Simulation summary

According to LAK on r2SCAN geometries, an O atom (bonded to 1 In and 2 Ga; 3.63 Å from the defect) at an O vacancy (charge +2; the missing O was bonded to 1 In, 1 Ga and 1 Zn; nearest metals Zn at 1.7 Å, In at 2.1 Å, Ga at 2.9 Å, Zn at 3.2 Å and Zn at 3.5 Å) in amorphous InGaZnO4 (cooled at 270 K/ps) (remark: such values missed their lab check; a learned potential made the glass; includes a lasting rearrangement of the glass) has a NQCC C_Q for ¹⁷O of 4.17 MHz.